DFT results

Ca2Pd3PtSb4 (space group P-4m2)
functional: r²SCAN
DOS at EF with SOC: 0.41 per eV per atom

Zn2CuTlBr6 (space group C2/c, #15)
functional: r²SCAN+rVV10
average volume of thallium atoms by Bader partitioning: 33.6 Å^3
average volume of copper atoms by Bader partitioning: 16.9 Å^3
average volume of zinc atoms by Bader partitioning: 13.8 Å^3
average volume of bromine atoms by Bader partitioning: 36.2 Å^3